Calculated properties

Task: estimate the DFT (PBEsol) result for orthorhombic Mn3FeZn2Al2 in Fmmm.
Answer: enthalpy of mixing ΔH_mix from the P4/mmm end members Fe2ZnAl and Mn2ZnAl -5.506 meV per atom, Poisson's ratio (Hill) 0.266, speed of sound (longitudinal, polycrystalline) 6.060 km s⁻¹, transverse acoustic velocity v_T in polycrystalline form 3.422 km s⁻¹ and Debye characteristic temperature from elastic data 487.7 K